{"formula": "a free-standing (011) film of 8 cation layers cut from polar orthorhombic (Pca21) Hf0.5Zr0.5O2", "case": "polar axis c, Hf and Zr in alternate planes, with 1 H2O taken up on each face and 1 × (H⁺ taken off on the positive face and H⁺ added on the negative face) per 37 Å² cell", "xc": "r²SCAN on r²SCAN+rVV10 geometries", "remark": "not checked against measurements; the bare film is only metastable", "H₂O adsorption energy per cell relative to the bare film (negative = favorable) [eV]": -4.419}